Computed values

[PBE] hafnium tantalum carbide Hf₂Ta₃C₅ (space group C2/m), -1% strain applied along the [010] axis: unit-cell parameter a = 10.16 Å, unit-cell edge length b = 4.505 Å, cell length c = 7.179 Å, ρ_calc = 13.71 g cm⁻³, mean NN distance = 2.247 Å, smallest first-neighbour distance of hafnium = 2.253 Å
[LDA] Ta2O5 (space group Pmm2), at 5 GPa: unit-cell parameter a = 3.786 Å, unit-cell edge length b = 7.170 Å, cell length c = 6.134 Å, ρ_calc = 8.813 g cm⁻³, mean NN distance = 1.916 Å, smallest first-neighbour distance of oxygen = 1.904 Å; vs measured: Ta2O5 (rhombic) at ambient pressure: density = 8.2 g/cm³
[LDA] Hg₂Zn₃SeTe₄ (space group Imm2), under biaxial strain of +3% in the (001) plane: unit-cell parameter a = 4.434 Å, unit-cell edge length b = 4.452 Å, cell length c = 29.29 Å, ρ_calc = 6.815 g cm⁻³, mean NN distance = 2.635 Å, smallest first-neighbour distance of zinc = 2.501 Å
[PBE+D3(BJ)] Hf3Te4 (space group R-3m), +0.75% biaxial strain in the (0001) plane: unit-cell parameter a = 3.770 Å, cell length c = 46.33 Å, ρ_calc = 9.134 g cm⁻³, mean NN distance = 2.842 Å, smallest first-neighbour distance of hafnium = 2.835 Å, first-shell Hf bond distance (max.) = 3.190 Å